DFT results

- Dy1 Ga7 La24 O48 in Cm: r²SCAN (remark: 4f moments left out) magnetic moment 0.00 μB/atom
- Mg2VN3 in Cmc21: a search for surface states (r2SCAN) calculated reach of empty surface states into the gap 0.00 eV, calculated reach of filled surface states into the gap 0.03 eV, calculated part of the gap that surface states fill 0.03 eV
- CuZn2InSe4 in I-4: derived from HSE06, and from the study of doping limits (r2SCAN+rVV10, against HSE06's band edges) span between the two doping limits 0.94 eV
- In1 Mg2 N4 P1 (010) surface in Pmn21: r²SCAN ionization potential 4.29 eV
- thoreaulite (SnTa2O6): an optimally tuned hybrid with spin-orbit coupling calculated band gap 3.79 eV
- Hf3 Ir1 in I-42m, compare: mixture: GGA-PBEsol volume in PBEsol 19.59 Å³ per atom, formation energy in PBEsol -0.524 eV per atom, largest moment on an atom in PBEsol 0.00 μB
- Yb2Fe3O7 in P63/mmc: r²SCAN density 7.08 g/cm³, cohesive energy 5.55 eV/atom, states at Fermi level 0.82 per eV per atom
- Hf2Ag in I4/mmm: r²SCAN formation energy -0.11 eV/atom
- Ag4 O4 S1 Te1 (210) surface in P213: r²SCAN surface energy 0.42 J/m2
- B2 Ge1 Ni1 O6 in R-3, ion: O, by: vacancy, directions: 1: r2SCAN+U (on a learned potential's structures, which DFT didn't relax again where its forces were small, with any size correction from that potential's own relaxations) migration barrier for O by vacancies along the easiest path 1.34 eV
- TiNb7 in I4/mmm: GGA-PBEsol volume 17.4 Å³/atom
- Hf1 Mn3 in P3m1: r²SCAN mean energy of a set of vacancies 2.07 eV
- Cu3 Nb2 O8 (112) surface in P-1: GGA-PBEsol surface energy 0.62 J/m2
- MAX-phase Cr2AlC: r²SCAN largest atomic moment 1.32 μB, magnetisation 0.00 T, size of the spin polarisation at Fermi level 0.00 %, lead of parallel spins over the best other order -75 meV per magnetic atom
- BaAgBi in P63/mmc: r²SCAN formation energy -0.78 eV/atom
- C1 V3 Zr1 in Pnma: r²SCAN bulk modulus 191 GPa